Calculated properties

1. aqueous conversion of [TaO(C2H4NO2)2(OH)2]⁻ (pentagonal bipyramidal, singlet, ligand bound by 2 amine N and 2 carboxyl O) to [TaO(C2H4NO2)(C2H5NO2)(OH)3]⁻ (octahedral, singlet, ligand bound by 2 carboxyl O, protonated at amine N), balanced by liquid water; ligand, in any protonation state: glycinate: r²SCAN-D4/SMD//B3LYP-D4 with no outer waters (remark: not checked against measurements) Gibbs energy change under standard-state conditions at 25 °C 10.2 kJ/mol
2. monoclinic hafnium(IV) oxide (P2_1/c), Nb–Al complex (Nb_Hf–Al_Hf), charge +1, spin 1/2, about C1 symmetry, nucleus: Nb with 7 O at 1.94 to 2.27 Å, part of the defect, 4.04 Å from the atom with the most spin: r²SCAN on HSE06 geometries (remark: a lower, rearranged state exists) local spin population from Voronoi analysis -0.001 electrons
3. second intermediate in the aqueous cleavage of the Si-N bond of Si(NH2)(OH)2-NH2 (a cluster model of silicon nitride) by HF with H3PO4, 3 further explicit waters, etchant at 1 mol/L, its parts already together, associative path; at this point: adduct: B3LYP-D4/C-PCM Si–N_LG distance (LG: leaving group) 1.949 Å, internuclear separation R(Si–F) of the new bond 1.705 Å, ∠(new ligand–central atom–leaving group) 88 degrees
4. elemental silicon (Si) (Fd-3m), substitutional Rh on the Si site at a perfect 60° dislocation, Burgers vector 1/2⟨110⟩, line along ⟨110⟩, glide plane (111), core structure: glide set, with a 5/7 ring and its core atoms paired along the line, one defect per 15.4 Å of line: HSE06 on r²SCAN geometries (remark: the same calculation in r2SCAN missed its lab check) binding energy to the dislocation (positive = attractive) for a mid-gap Fermi level, charge state -1 at the core and +1 in the bulk 1.33 eV, binding energy to the dislocation in charge state 0 (positive = attractive) 1.29 eV, binding energy to the dislocation in charge state -1 (positive = attractive) 1.64 eV
5. reaction NH2OH + SiF(OH)2(CH2SiH3) → SiH3(CH3) + SiF(OH)2(ONH2) in aqueous solution, un-ionized molecules at 1 M in pure water, without explicit solvation: ωB97M-V/C-PCM//B3LYP-D4 (remark: checked against only a few measurements) change in Gibbs energy on reaction at 25 °C -78.6 kJ/mol
6. amorphous Si2N2O network, reaction Si-N + H2S → Si-SH + H-N of one molecule with one Si-N bond, single representative site, d(Si–N) = 1.73 Å, attacked Si coordination: 1 O + 3 N, leaving N coordination: 3 Si, ∠Si–N–Si = 108° and 111° to the breaking bond: transition-state theory on r²SCAN+rVV10 (remark: not checked against measurements; a learned potential made the glass; the attacked bond doesn't fully break; no tunnelling or back reaction) log10 of the pre-exponential factor in s⁻¹ at 25 °C, including the zero-point contribution 13.2, log10 of the rate constant in s⁻¹ from the pre-reaction complex at 400 °C -22.3, base-10 logarithm of the per-bond reaction rate in s⁻¹ under equilibrium with the gas phase (p = 1 bar, T = 400 °C) -31.2, log10 of the pre-exponential factor in s⁻¹ at 400 °C, including the zero-point contribution 12.6, log10 of the rate constant in s⁻¹ from the pre-reaction complex at 900 °C -7.6, base-10 logarithm of the per-bond reaction rate in s⁻¹ under equilibrium with the gas phase (p = 1 bar, T = 900 °C) -15.9
7. LiF (Fm-3m), in shear on (110) along [1-10], other stresses relaxed: GGA-PBEsol (remark: past the first instability in r2SCAN) Cauchy shear stress at 14% shear strain 4.77 GPa, Cauchy shear stress at 17.5% shear strain 5.41 GPa, Cauchy shear stress at 21% shear strain 5.79 GPa, Cauchy shear stress at 24.5% shear strain 5.97 GPa, Cauchy shear stress at 28% shear strain 5.95 GPa, Cauchy shear stress at 31.5% shear strain 5.75 GPa
8. amorphous In2O3 network, reaction In-O + NH3 → In-NH2 + H-O of one molecule with one In-O bond, at one 2.15 Å In–O bond chosen for a low-energy product, with the attacked In bonded to 6 O and the leaving O bonded to 4 In at 95°, 103° and 124° to the bond: PBE0-D3(BJ) on r²SCAN+rVV10 geometries (remark: a learned potential made the glass; leaves out any barrier to the bond's final parting) calculated Γ-point band gap of the cell at the transition state 2.69 eV
9. diffusion of the interstitial H along the coincidence interface of Al-terminated θ-CuAl2(001) with O-terminated α-quartz SiO2(0001), matched at 3:5 surface cells, rotated by 15°, SiO2 strained by 3.5% and -0.4%: RPBE (remark: the same calculation in r2SCAN missed its lab check; an idealized interface) energy barrier to migration along [010] 0.92 eV, energy barrier to migration along [-100] 0.92 eV, minimum migration barrier over directions, relative to the bulk value 0.80 eV, migration barrier in the easiest direction minus the bulk's, plus the segregation energy 0.18 eV
10. wurtzite gallium mononitride, N–As complex (N_i–As_N), spin magnetic moments of 1 and 0 μB in charge states +2 and +1, respectively: DD-r²SCAN (remark: it has rearranged away from the named sites; one charge is never the lowest (negative U); the pair isn't bound at some charges; such values missed their lab check) photon energy of vertical emission on electron capture at charge +2, if radiative 1.67 eV, optical ionization energy (vertical) for electron detrapping from charge +1 2.94 eV, classical (Franck-Condon) emission energy for radiative hole capture at charge +1 0.75 eV, vertical photoionization energy for hole emission from charge state +2 2.02 eV
11. splitting of Si(OH)3-OH at its Si-O bond by HF2⁻ dissolved in water, 4 added explicit waters, c(etchant) = 1 mol/L, along the associative path: ωB97M-V/SMD//B3LYP-D4 (remark: this method missed its lab check) electronic energy of the pre-reaction complex with respect to the separated reactants -57.8 kJ/mol, ΔE_elec of TS1 (Si–F formation, H transfer) vs. separated reactants -20.2 kJ/mol, electronic energy of the first intermediate (adduct) relative to the separated reactants -38.7 kJ/mol, ΔE(TS2, H transfer) relative to separated reactants -37.3 kJ/mol, electronic energy of the adduct intermediate IM2 with respect to the separated reactants -53.7 kJ/mol, electronic energy of TS3 (Si-O bond cleavage) relative to the separated reactants -44.7 kJ/mol
12. thermal ALD of CuAl on Al/Cu-terminated η2-CuAl(001) (axes b < c < a) from [CuCl]3, then Al(C2H5)3, doses: 10 Pa for 2 s then 100 Pa for 10 s, with 5 s purges: a mean-field microkinetic model on r²SCAN+rVV10//rev-vdW-DF2 (worse than guessing on published processes) (remark: this model missed its lab check; growth may be false or begin too cold, as the functionals may put it too far downhill; growth from the precursor alone may be false; saturation is unsure, as dense layers rebuild the surface; self-limited growth, off the film's composition, with solid C favoured) net areal density of Al atoms added per cycle at 200 °C 0.58 atoms/nm², net areal density of Cu atoms added per cycle at 200 °C 12 atoms/nm²
13. zincblende gallium monoarsenide (F-43m), Cl at an interstitial site (Cl_i), q = +1, without phonon-carrier scattering: r²SCAN + T-matrix and Boltzmann transport (remark: this method missed its lab check on dopants that give free carriers; the defect's scattering is probably a little low; rough, as an atom is too loosely held to be harmonic) defect density required to reduce the lattice thermal conductivity by 10% at 300 K 7.1e+18 cm⁻³, defect density required to reduce the lattice thermal conductivity by 50% at 300 K 1.2e+20 cm⁻³
14. rutile TiO2 with 2 Al for Ti and 1 O vacancy in 8 formula units, lowest arrangement found, (101) film strained 50% of the way to the lattice of RuO2, space group P1, the ideal rutile cell's axes: GGA-PBEsol (remark: not checked against measurements; the film keeps a shear from its dopants' order) unit cell parameter a 4.561 Å, lattice parameter b 4.508 Å, c-axis lattice constant 2.953 Å
15. alpha-quartz silicon(IV) oxide (P3_221), substitutional Tc on the Si site (Tc_Si), charge -1, spin 2, about C2 symmetry, nucleus: Si with 4 O at 1.57 to 1.63 Å, 3.29 Å from the atom with the most spin, mean of 2 alike: PBEsol on HSE06 geometries local spin population from Voronoi analysis 0.018 electrons
16. aqueous deprotonation step [Zn(C10H13N2O8)]⁻ → [Zn(C10H12N2O8)]²⁻ + H⁺, ligand, in any protonation state: ethylenediaminetetraacetate: ωB97M-V/SMD//B3LYP-D4 with no outer waters and a literature proton hydration energy (remark: this method missed its lab check; the method's mean absolute error on like measurements is 4.1 log units) ionisation constant pKa at 25 °C 1.5, standard Gibbs free energy change for the reaction at 25 °C 8.6 kJ/mol